We ran HSE06 on CdInGaTe4 (I-4) and found that its heat of formation is -0.50 eV/atom.
We ran r2SCAN on Nd3GaO6 (Cmc21) and found that its heat of formation is -3.29 eV/atom.
When CsKSn2 (C2/c) is calculated with r2SCAN, the heat of formation is -0.37 eV/atom.
When K3OF (R3c) is calculated with r2SCAN, the heat of formation is -1.82 eV/atom.
We ran r2SCANh on Li3ZnAlS4 (P21) and found that its heat of formation is -1.37 eV/atom.
When Rb4TiSe4 (P-421c) (non-spin-polarized) is calculated with PBE, the heat of formation is -1.22 eV/atom.
When CsHgCl2F (I4/mcm) is calculated with r2SCAN+rVV10, the heat of formation is -1.72 eV/atom.
When RbLiMnO3 (P-1) is calculated with r2SCAN+U, the heat of formation is -1.93 eV/atom.
When AlCrF5 (P-1) is calculated with r2SCAN+U, the heat of formation is -3.35 eV/atom.
We ran HSEsol on Au2S (Pn-3m) and found that its heat of formation is -0.07 eV/atom.
We ran r2SCAN on PtGe2 (platinum digermanide) (Fm-3m) and found that its heat of formation is -0.27 eV/atom.
When LiCaCrF6 (P-31c) is calculated with r2SCAN+U, the heat of formation is -3.51 eV/atom.
When Ca2Fe2VO8 (P1) is calculated with r2SCAN, the heat of formation is -2.40 eV/atom.
We ran r2SCAN+rVV10 on ScAl3C3 (P63/mmc) and found that its heat of formation is -0.51 eV/atom.
When Na5BaSb3 (P4/mmm) is calculated with r2SCAN+rVV10, the heat of formation is -0.67 eV/atom.
When Be3Mo4S11 (P-6) is calculated with r2SCAN+rVV10, the heat of formation is -0.95 eV/atom.